r2SCAN+rVV10 run on (01-12) surface of α-AlF3 at its pentacoordinate site, top Al atom (originally bonded to 5 F) carrying 2 N2H4, 1.92 nm² surface cell (remark: a state may be metastable) finished: Bader net atomic charge (NAC) of Al = 2.62 e, total ligand charge by Bader partitioning = 0.08 e, Δz of the Al atom (positive outward) = 0.25 Å, shortest Al-surface bond distance, d_min = 1.78 Å, number of remaining Al–surface bonds = 4
DFT (r2SCAN) run on ferroelectric strontium bismuth tantalate, aluminum-for-strontium substitution finished: Bader charge of the Al atom in charge state +1 = 2.57 e